1. ordered Cd0.75Hg0.25Se0.5Te0.5 [Amm2]: DFT-LDA (remark: doubtful: it includes the strain energy of another functional's geometry) heat of formation -0.3 eV atom⁻¹